At the r2SCAN+rVV10 level, the reaction Ge-Se + H2S → Ge-SH + H-Se of one molecule with one Ge-Se bond in amorphous phase of GeSe2 (single typical site: bond length 2.39 Å, Ge under attack with 4 Se neighbors, departing Se with 2 Ge neighbors and a bond angle of 80°) (remark: a learned potential made the glass) shows a zero-point vibrational energy correction for the pre-reactive complex with respect to the separated molecule and glass of 0.07 eV, a change in zero-point energy from the isolated gas molecule and empty glass to the transition state of 0.04 eV and a ZPVE contribution to the reaction energy ΔEr (w.r.t. the gas-phase reactant and guest-free glass) of 0.06 eV.

According to r2SCAN+rVV10, the reaction As-Se + NH3 → As-NH2 + H-Se of one molecule with one As-Se bond in amorphous phase of As2Se3 (single typical site: bond length 2.42 Å, As under attack with 3 Se neighbors, departing Se with 2 As neighbors and a bond angle of 100°) (remark: a learned potential made the glass) has a zero-point vibrational energy correction for the pre-reactive complex with respect to the separated molecule and glass of 0.09 eV, a change in zero-point energy from the isolated gas molecule and empty glass to the transition state of -0.05 eV and a ZPVE contribution to the reaction energy ΔEr (w.r.t. the gas-phase reactant and guest-free glass) of -0.02 eV.